low-density a-InGaZnO4 (ρ = 5.53 g/cm³), O atom (bonded to 1 In, 1 Ga and 2 Zn; 3.79 Å from the defect) at an O vacancy (charge +2; the missing O was bonded to 1 Ga and 2 Zn; nearest metals Zn at 2.3 Å, Ga at 2.3 Å, Ga at 3.0 Å, Zn at 3.2 Å and Ga at 3.8 Å) by LAK on r2SCAN geometries (remark: such values missed their lab check; a learned potential made the glass; includes a lasting rearrangement of the glass) => NQCC C_Q for ¹⁷O 1.95 MHz